Ta2NbGe6 (space group C222, no. 21) / GGA-PBE / density 10.02 g/cm³ / mean distance to the nearest neighbour 2.683 Å / lattice constant a 5.002 Å / lattice constant b 8.667 Å / lattice constant c 6.808 Å / mean distance from Ta to its 10 nearest neighbours 2.812 Å
Al2GaAs3 (space group Cmc21, no. 36) / GGA-PBE / density 4.093 g/cm³ / mean distance to the nearest neighbour 2.478 Å / lattice constant a 12.13 Å / lattice constant b 7.003 Å / lattice constant c 6.654 Å / mean distance from Ga to its 4 nearest neighbours 2.489 Å
La6In8ICl (space group I4/m, no. 87) / GGA-PBEsol / density 7.173 g/cm³ / mean distance to the nearest neighbour 2.972 Å / lattice constant a 8.647 Å / lattice constant c 11.85 Å / mean distance from Cl to its 6 nearest neighbours 3.067 Å / mean distance from I to its 6 nearest neighbours 3.247 Å
Na2CdS2 (space group Ibam) / GGA-PBEsol / density 3.184 g/cm³ / mean distance to the nearest neighbour 2.623 Å / lattice constant a 6.864 Å / lattice constant b 10.77 Å / lattice constant c 6.279 Å / mean distance from Cd to its 4 nearest neighbours 2.553 Å
ZnCdTe2 (space group P-4m2, no. 115) / GGA-PBE / density 5.536 g/cm³ / mean distance to the nearest neighbour 2.729 Å / mean distance from Cd to its 4 nearest neighbours 2.837 Å / mean distance from Zn to its 4 nearest neighbours 2.692 Å
GeSi2O6 (space group C2/c, no. 15) / GGA-PBE / density 3.678 g/cm³ / mean distance to the nearest neighbour 1.656 Å / lattice constant a 9.497 Å / lattice constant b 8.562 Å / lattice constant c 5.316 Å / β of the conventional cell 110.1 °
Cd3ZnHgSeTe4 (space group C222) / r²SCAN / density 6.082 g/cm³ / mean distance to the nearest neighbour 2.703 Å / lattice constant a 6.399 Å / lattice constant b 31.81 Å / lattice constant c 6.399 Å / mean distance from Hg to its 4 nearest neighbours 2.839 Å
TaNbWVO8 (space group Pm, no. 6) / DFT-LDA / density 8.168 g/cm³ / mean distance to the nearest neighbour 1.943 Å / lattice constant a 4.790 Å / lattice constant b 2.820 Å / lattice constant c 9.583 Å / β of the conventional cell 90.33 °
InGa4P2Sb3 (space group Imm2) / r²SCAN / density 5.192 g/cm³ / mean distance to the nearest neighbour 2.481 Å / lattice constant a 4.195 Å / lattice constant b 21.05 Å / lattice constant c 5.948 Å / mean distance from In to its 4 nearest neighbours 2.671 Å
TiC2O6 (space group C222, no. 21) / GGA-PBEsol / density 2.725 g/cm³ / mean distance to the nearest neighbour 1.421 Å / lattice constant a 4.242 Å / lattice constant b 8.980 Å / lattice constant c 5.371 Å / mean distance from C to its 4 nearest neighbours 1.389 Å
Cs2PbSnBr5Cl (space group Amm2, no. 38) / GGA-PBEsol / density 4.417 g/cm³ / mean distance to the nearest neighbour 3.068 Å / lattice constant a 5.839 Å / lattice constant b 11.64 Å / lattice constant c 11.36 Å / mean distance from Br to its 2 nearest neighbours 2.916 Å
Hf3ZrCN3 (space group Amm2, no. 38) / GGA-PBE / density 11.76 g/cm³ / mean distance to the nearest neighbour 2.269 Å / lattice constant a 3.237 Å / lattice constant b 6.483 Å / lattice constant c 9.160 Å / mean distance from Hf to its 6 nearest neighbours 2.282 Å
gamma′-AlCo3 / GGA-PBEsol / density 7.641 g/cm³ / mean distance to the nearest neighbour 2.502 Å / lattice constant a 3.538 Å / mean distance from Al to its 12 nearest neighbours 2.502 Å / mean distance from Co to its 12 nearest neighbours 2.502 Å
Ta2CP (space group P4/mmm, no. 123) / DFT-LDA / density 12.77 g/cm³ / mean distance to the nearest neighbour 2.358 Å / mean distance from C to its 6 nearest neighbours 2.361 Å / mean distance from P to its 6 nearest neighbours 2.361 Å
BaCuO3 (space group P63/mmc) / GGA-PBEsol / density 6.164 g/cm³ / mean distance to the nearest neighbour 2.111 Å / lattice constant a 5.633 Å / lattice constant c 4.879 Å / mean distance from Cu to its 6 nearest neighbours 1.934 Å
AgGaBr4 (space group Cmcm) / PBE+D3(BJ) / density 4.145 g/cm³ / mean distance to the nearest neighbour 2.433 Å / lattice constant a 10.73 Å / lattice constant b 6.939 Å / lattice constant c 10.70 Å / mean distance from Ag to its 4 nearest neighbours 2.753 Å